Computed values

an isolated neutral Cu–Hg atom pair (lowest electronic state obtained, classical binary collision, repulsive part of the potential only, energy in the centre-of-mass frame) was studied in scalar-relativistic MP2 (remark: not checked against measurements), where its momentum-transfer cross section (at 100 eV) equals 4.69 Å² and its momentum-transfer cross section (at 300 eV) equals 3.00 Å². Within scalar-relativistic CCSD(T), an isolated neutral O–As atom pair (lowest electronic state obtained, classical binary collision, repulsive part of the potential only, energy in the centre-of-mass frame) (remark: not checked against measurements) is found to have a momentum-transfer cross section (at 100 eV) of 2.47 Å², a momentum-transfer cross section (at 300 eV) of 1.46 Å², a momentum-transfer cross section (at 1000 eV) of 0.680 Å² and a momentum-transfer cross section (at 3000 eV) of 0.305 Å². Within scalar-relativistic MP2, an isolated pair of neutral Mo and Pb atoms (lowest electronic state found, classical scattering by the repulsive part of the potential, by centre-of-mass energy) (remark: not checked against measurements) is found to have a momentum-transfer cross section (at 100 eV) of 5.73 Å², a momentum-transfer cross section (at 300 eV) of 3.65 Å², a momentum-transfer cross section (at 1000 eV) of 2.10 Å² and a momentum-transfer cross section (at 3000 eV) of 1.17 Å². Within scalar-relativistic ωB97M-V, an isolated pair of neutral V and Tl atoms (lowest electronic state found, classical scattering by the repulsive part of the potential, by centre-of-mass energy) (remark: not checked against measurements) is found to have a momentum-transfer cross section (at 100 eV) of 4.82 Å², a momentum-transfer cross section (at 300 eV) of 2.95 Å², a momentum-transfer cross section (at 1000 eV) of 1.62 Å² and a momentum-transfer cross section (at 3000 eV) of 0.874 Å².